At the HSE06-D3(BJ)//r²SCAN+rVV10 with a CCSD(T) cluster correction level, the etch step (*O)2SiF2 + HF(g) + H2O(g) → (*O)SiF3 + *OH + H2O(g) (HF breaking the Si-O back bond, with H2O as the proton's relay) on amorphous SiO2 with 4.1 F per nm² (at the Si that starts bonded to F at 1.56, F at 1.58, O at 1.60 and O at 1.61 Å, whose 1.61 Å bond breaks, 1.45 nm² cell) (remark: not checked against measurements; one patch of a glass that a learned potential made; one site of one small amorphous model; the surface is metastable, as it has a lower form) shows a co-adsorption energy of both molecules before reaction (negative if bound) of -0.85 eV, a reaction energy (from the separated reactants to the separated products) of -0.31 eV, a reaction energy (from the separated reactants to the adsorbed products, before desorption) of -0.84 eV and a desorption energy of the gaseous product of 0.53 eV. According to r²SCAN+rVV10, the etch step (*Si)SiF3 + HF(g) + HF(g) → *SiH + HF(g) + SiF4(g) (HF breaking the last Si-Si back bond, with a second HF as the proton's relay; once the site has reacted with 2 HF) on H-covered Si(110) with one adatom bound to each topmost Si (1.25 nm² surface cell) (remark: not checked against measurements) has a co-adsorption energy of both molecules before reaction (negative if bound) of -0.66 eV.